Computed values

Gd3Au7Sn3 in P6_3/m, No. 176 by r2SCAN meta-GGA → electronic density of states at the Fermi level N(E_F) 0.41 per eV per atom